Computed values

* p(2×1)-O/Mo(110) (0.5 ML, threefold hollow), surface Mo atom (bonded to 2 O and 10 Mo, and to O of the adsorbate; 1.1 Å below the adsorbate-free surface's top heavy atom) beside intact adsorbed butanal, coverage 0.89 × 10¹⁴ cm⁻²: r2SCAN+rVV10 minimum Mo–O bond length 2.05 Å, largest bond length d(Mo–O) 2.08 Å, shortest Mo-Mo bond distance 2.59 Å, longest Mo–Mo bond 3.20 Å, interatomic distance of the Mo-O bond (substrate to adsorbate) 2.21 Å